Calculated properties

We ran binary-encounter-Bethe (BEB) theory on Hartree-Fock orbitals with an ωB97M-V threshold on gaseous AlHF (name: fluorohydridoaluminium) (remark: this method missed its lab check) and found that its peak total electron-impact ionisation cross-section is 4.36 Å².
We ran binary-encounter-Bethe (BEB) theory on G0W0 levels//ωB97X-D3(BJ) on gaseous Ti(SiMe3)Cl3 (name: trichloro(trimethylsilyl)titanium) (remark: not checked against measurements) and found that its peak total electron-impact ionisation cross-section is 27.0 Å² and its position of the maximum in the electron ionisation cross-section is 69 eV.